Computed values

Calculations on Fe_Co in Sc3CoPd2 (space group P4/mmm) (substitution level 1/4) with GGA-PBEsol (remark: doubtful) yield a total spin moment ms of the cell of 0.000 μ_B, a largest local magnetic moment (spin contribution) of 0.000 μ_B and a spin polarization near the Fermi level of 2.43 %.
Calculations on Pd_Ta in orthorhombic LaTaO4 (12.5% Pd doping) with SOGGA yield a total spin moment ms of the cell of 1 μ_B.
With BEEF-vdW, we obtain for a neutral Sc vacancy (site 3 of 4) in Sc4HfTiO10 (space group Cm) (48-atom cell) a total spin moment ms of the cell of 2.999 μ_B and a largest local magnetic moment (spin contribution) of 0.592 μ_B.
With HSE06, we obtain for V_Bi[0] in SmBi2O4Br (space group P4/mmm) (32 atoms per supercell) a total spin moment ms of the cell of 17.17 μ_B and a largest local magnetic moment (spin contribution) of 4.846 μ_B.
Calculations on As substituting for Ge in orthorhombic CuGeO3 (space group Pmma) (1 in 8) with r2SCAN+D3(BJ) (remark: not the ground state) yield a total spin moment ms of the cell of 7 μ_B and a largest local magnetic moment (spin contribution) of 0.681 μ_B.
With WC, we obtain for Sc substituting for Ca in rock-salt CaO (space group Fm-3m) (12.5% Sc) (remark: doubtful) a total spin moment ms of the cell of 0.154 μ_B and a largest local magnetic moment (spin contribution) of 0.035 μ_B.
With LDA, we obtain for Ti_As (3-fold site) in As2Se3 (space group C2/m) (substitution level 1/12) (remark: doubtful) a total spin moment ms of the cell of 0.261 μ_B and a largest local magnetic moment (spin contribution) of 0.166 μ_B.
Calculations on Li_C in rhombohedral graphite (C) (substitution level 1/64) with rVV10 (remark: doubtful: the moment doesn't fit the electron count, so bands are partly filled on this k-mesh) yield a total spin moment ms of the cell of 2.797 μ_B and a largest local magnetic moment (spin contribution) of 0.315 μ_B.
Calculations on Sn substituting for Sb (site 2 of 5) in In4Ga4As3Sb5 (space group Pmm2) (1 in 10) with HSE06 (remark: doubtful) yield a total spin moment ms of the cell of 0.500 μ_B and a largest local magnetic moment (spin contribution) of 0.092 μ_B.
Calculations on Ca_Mg in MgSc2MnO6 (space group R-3) (substitution level 1/4) with r²SCAN yield a total spin moment ms of the cell of 12 μ_B and a largest local magnetic moment (spin contribution) of 2.647 μ_B.
Calculations on Bi_Cd in Ag2CdGeS4 (space group Pmn21) (substitution level 1/4) with LDA yield a total spin moment ms of the cell of 0.960 μ_B and a largest local magnetic moment (spin contribution) of 0.470 μ_B.
With r²SCAN, we obtain for Si_P (4-fold site) in Na3Ca3AlP4 (space group P63mc) (substitution level 1/16) a total spin moment ms of the cell of 0.992 μ_B and a largest local magnetic moment (spin contribution) of 0.249 μ_B.
Calculations on Sn_Al (site 1 of 3) in Cu3GaAl2Se6 (space group C2) (substitution level 1/8) with PBEsol+D3(BJ) (remark: doubtful) yield a total spin moment ms of the cell of 0.331 μ_B and a largest local magnetic moment (spin contribution) of 0.042 μ_B.
With optPBE-vdW, we obtain for a neutral Li interstitial in CsSnF2Br (space group Cm) (35-atom cell) a total spin moment ms of the cell of 1 μ_B and a largest local magnetic moment (spin contribution) of 0.331 μ_B.
Calculations on Mo_Si in Zn2SiO4 (space group I-42d) (substitution level 1/6) with AM05 yield a total spin moment ms of the cell of 1.917 μ_B and a largest local magnetic moment (spin contribution) of 1.349 μ_B.
With GGA-PBEsol, we obtain for Pt_Cu in AuCuGa2O4 (space group P-6m2) (substitution level 1/4) (remark: doubtful: the moment doesn't fit the electron count, so bands are partly filled on this k-mesh) a total spin moment ms of the cell of 0.827 μ_B and a largest local magnetic moment (spin contribution) of 0.173 μ_B.